{"formula": "thermal ALD of CoSi2 on Si-terminated CoSi2(111) from Co(EtCp)2, then SiH4", "case": "doses: 10 Pa for 2 s then 100 Pa for 10 s, with 5 s purges", "xc": "a mean-field microkinetic model on rev-vdW-DF2 (worse than guessing on published processes)", "remark": "this model missed its lab check; growth from the precursor alone may be false; the model has no sink for the precursor's carbon, so any that stays limits growth; no growth of CoSi2; that may be false, as this functional puts deposition too far uphill", "net Co growth per cycle (100 °C) [atoms/nm²]": 0.00, "net Si growth per cycle (100 °C) [atoms/nm²]": 0.00}